Computed values

HSE06 + SOC run on SiO2 (space group C2221), electrons finished: Seebeck coefficient at 300 K and a carrier concentration of 1e+18 cm⁻³ = -416 uV/K, Seebeck coefficient at 300 K and a carrier concentration of 1e+19 cm⁻³ = -224 uV/K, Seebeck coefficient at 300 K and a carrier concentration of 1e+20 cm⁻³ = -74 uV/K
r²SCAN + SOC run on Rb2HgO2 (space group I4/mmm), holes finished: Seebeck coefficient at 300 K and a carrier concentration of 1e+18 cm⁻³ = 662 uV/K, Seebeck coefficient at 300 K and a carrier concentration of 1e+19 cm⁻³ = 465 uV/K, Seebeck coefficient at 300 K and a carrier concentration of 1e+20 cm⁻³ = 277 uV/K, Seebeck coefficient at 300 K and a carrier concentration of 1e+21 cm⁻³ = 146 uV/K
r²SCAN + SOC run on HO8Rb3Se2 (space group C2/c), free holes (remark: The holes are so heavy that they may hop rather than move in bands, which the calculation assumes) finished: Seebeck coefficient at 300 K and a carrier concentration of 1e+18 cm⁻³ = 717 uV/K, Seebeck coefficient at 300 K and a carrier concentration of 1e+19 cm⁻³ = 519 uV/K, Seebeck coefficient at 300 K and a carrier concentration of 1e+20 cm⁻³ = 322 uV/K, Seebeck coefficient at 300 K and a carrier concentration of 1e+21 cm⁻³ = 138 uV/K
HSE06 + SOC run on LaOS (space group Cmce), holes finished: Seebeck coefficient at 300 K and a carrier concentration of 1e+18 cm⁻³ = 553 uV/K, Seebeck coefficient at 300 K and a carrier concentration of 1e+19 cm⁻³ = 354 uV/K, Seebeck coefficient at 300 K and a carrier concentration of 1e+20 cm⁻³ = 159 uV/K, Seebeck coefficient at 300 K and a carrier concentration of 1e+21 cm⁻³ = 24 uV/K